Crystal & Symmetry & Theory & Result \\
\hline
W-Mo-Cr compound W$_{4}$Mo$_{4}$Cr & #69 & r2SCAN meta-GGA & interband contribution to ε$_{2}$ at 0.5 eV 30; interband contribution to ε$_{2}$ at 0.75 eV 28; interband contribution to ε$_{2}$ at 1 eV 23; interband contribution to ε$_{2}$ at 1.25 eV 23; interband contribution to ε$_{2}$ at 1.5 eV 29; interband contribution to ε$_{2}$ at 2 eV 28 \\
Y2SiTe & R3m & HSE06 hybrid DFT & calculated E$_{g}$ (with SOC) 0.00 eV \\